DFT results

TiPb3O5 (P2_1, no. 4); DD-RSH-CAM with spin-orbit coupling; calculated energy by which the lowest direct gap exceeds the band gap with the DD-RSH-CAM functional 0.29 eV
Bi3Gd2Ca3 (P6_3/mcm, no. 193); r2SCAN; highest magnetic moment on any atom 7.61 μ_B; saturation magnetic polarisation Js 0.78 T; magnitude of the spin polarization at the Fermi level 72 %; energy change from FM to the most stable non-FM ordering 20 meV per magnetic atom
CoCrSi (Pnma, no. 62); r2SCAN; K0 169 GPa
RbNbS3 (Cmc21), (010) surface; r2SCAN; surface energy γ 0.14 J m-2
NiGeF6 (R-3, no. 148); Boltzmann equation in r2SCAN+U; proportion of κ_lat due to intermode phonon tunnelling at 300 K (Boltzmann transport, r²SCAN+U) 3.31 %; average frequency-normalised phonon broadening at 300 K at the r2SCAN+U level 2.0 %
LiSbTeO6 (P-31c, no. 163); r2SCAN; crystallographic density Dx 5.32 g cm⁻³; decomposition energy (negative if stable) 0 meV atom⁻¹; cohesive energy per atom 4.05 eV atom⁻¹
Ba2Ge (Pnma, no. 62); r2SCAN; calculated direct gap Eg^dir 0.19 eV
Ga2MgSiN4 (Pmn2_1, no. 31); BSE on r2SCAN; N K-edge linear dichroism 2.06 Mb; redshift of the first nitrogen K-edge peak from the conduction band onset by the Bethe-Salpeter equation -1.2 eV
pyrite-type CdSe2; r2SCAN; shear modulus 21 GPa; Young's modulus of elasticity 57 GPa
TmMn6Ge6 (P6/mmm); r2SCAN (remark: 4f moments left out); total magnetic moment per atom 0.00 μB per atom
AlSiCN (Pca21); r2SCAN; crystallographic density Dx 3.24 g cm⁻³; decomposition energy (negative if stable) 59 meV atom⁻¹; cohesive energy per atom 6.07 eV atom⁻¹
Zr2YN3 (103) surface (Immm, no. 71); r2SCAN; vacuum work function 1.81 eV